RPBE on r2SCAN+rVV10 geometries predicts that one Ni atom on a free-standing octahedral (1T) SnS2 monolayer missing one S atom from the upper face and a nearest S atom from the lower face (remark: not checked against measurements) has a barrier to pass through the sheet from where it lands of 1.49 eV.
r2SCAN+rVV10 gives Co single atom on defective free-standing 1H-WSe2 monolayer with a seven-atom vacancy (1 W + its 6 Se neighbours) (remark: not checked against measurements; the empty opening is metastable; the atom falls into the opening, which then holds it; leaving the opening costs more) a barrier to pass through the sheet from where it lands of 0.00 eV.
rev-vdW-DF2 on r2SCAN+rVV10 geometries gives Cu adatom on free-standing single-layer 1H-MoS2 under 2% biaxial tensile strain, with one S vacancy in the top face and one in the bottom face as close as possible (remark: not checked against measurements) a barrier to pass through the sheet from where it lands of 1.98 eV.
r2SCAN+rVV10 predicts that a single Rh adatom on suspended graphene with a six-atom vacancy formed by removing one hexagonal ring (remark: not checked against measurements; the atom falls into the opening, which then holds it; leaving the opening costs more) has a barrier to pass through the sheet from where it lands of 0.00 eV.
r2SCAN+rVV10 predicts that Ir single atom on defective free-standing 1H-MoS2 monolayer with a seven-atom vacancy (1 Mo + its 6 S neighbours) (remark: not checked against measurements; the empty opening is metastable; the atom falls into the opening, which then holds it; leaving the opening costs more) has a barrier to pass through the sheet from where it lands of 0.00 eV.
rev-vdW-DF2 on r2SCAN+rVV10 geometries gives an Cd adatom on suspended graphene with a V4 vacancy (a C atom plus its three nearest neighbours) (remark: not checked against measurements; the saddle is unconfirmed) a barrier to pass through the sheet from where it lands of 1.96 eV.
r2SCAN+rVV10 gives one Ir atom on free-standing pristine monolayer 1T-HfS2 (remark: not checked against measurements; may not be converged) a barrier to pass through the sheet from where it lands of 2.25 eV.
HSE06+rVV10 on r2SCAN+rVV10 geometries gives one In atom on free-standing monolayer 1T-HfSe2 with one Se vacancy in the upper face (remark: not checked against measurements; assumes that the spin changes freely) a barrier to pass through the sheet from where it lands (from above) of 3.00 eV and a barrier to pass through the sheet from where it lands (from below) of 2.61 eV.